hybrid DFT (HSE06) predicts that a F-on-O substitution paired with a H interstitial defect (F<sub>O</sub>–H<sub>i</sub>) in monoclinic HfO<sub>2</sub> [P2<sub>1</sub>/c] (S = 1/2 center of charge +1 and roughly C1 symmetry, on the O site coordinated by 3 Hf at 2.08 Å on average) (remark: this charge is never the stable one) has a sum of F atomic spin populations of 0.00 electrons, a sum of H atomic spin populations of 0.01 electrons, a sum of Hf atomic spin populations of 0.63 electrons and a sum of O atomic spin populations of 0.36 electrons.

r²SCAN on HSE06 geometries gives F on O's site next to Mg on Si's site in alpha-quartz SiO2 [P3221] (charge 0, spin 1/2, about C1 symmetry) (remark: HSE06, which gave the structure, may spread the hole too far) a sum of F atomic spin populations of 0.00 electrons, a sum of Mg atomic spin populations of -0.01 electrons, a sum of O atomic spin populations of 1.02 electrons and a sum of Si atomic spin populations of -0.01 electrons.